Q: What does r²SCAN give for MgSnO3 (magnesium metastannate) (#161)?
A: The calculated band gap is 3.19 eV.
In experiments on MgSnO3 (phase not stated), the optical gap is 3.38 eV (film, direct allowed, spray-deposited from 1:1 Mg:Sn solution, annealed at 500 C, Tauc plot).

Q: What does r²SCAN give for La2FeAlO6 (R32)?
A: The density is 6.58 g/cm³, the energy above competing phases is 20 meV/atom and the cohesive energy is 6.50 eV/atom.

Task: estimate the HSE06 with spin-orbit coupling where it matters, over all directions result for Ga2Bi4O9 (#14) (carriers: electrons).
Answer: mean electron mass 1.61 electron masses

Q: What does r²SCAN give for AlPt8Hf7Ge8 (#216)?
A: The net moment is 0.00 μB per atom.